Simulation summary

crystal  system  theory  remark  electrostatic potential step with 3×10¹³ holes per cm² [mV]  electrostatic potential step with 1×10¹³ holes per cm² [mV]  electrostatic potential step with 0.3×10¹³ holes per cm² [mV]  electrostatic potential step with no carriers [mV]  electrostatic potential step with 0.3×10¹³ electrons per cm² [mV]  electrostatic potential step with 1×10¹³ electrons per cm² [mV]
4-layer stack of InSe in AbbA BccB CaaC AbbA stacking  sites lettered from the bottom, anions in capitals, doped by two symmetric gates, carriers at 300 K, atoms held fixed, steps are vacuum above minus below, each extrapolated to the plane midway between the outermost atoms  rev-vdW-DF2 with spin-orbit coupling  the same calculation in r2SCAN+rVV10 missed its lab check  -18.8  -20.9  -22.2  -22.8  -26.1  -30.5
AbA BcB-stacked Janus bilayer MoSSe (S-Mo-Se/Se-Mo-S)  sites lettered from the bottom, anions in capitals, doped by two symmetric gates, carriers at 300 K, atoms held fixed, steps are vacuum above minus below, each extrapolated to the plane midway between the outermost atoms  rev-vdW-DF2 with spin-orbit coupling  the same calculation in r2SCAN+rVV10 missed its lab check  -18.7  -30.7  -36.9  -40.1  -37.3  -31.2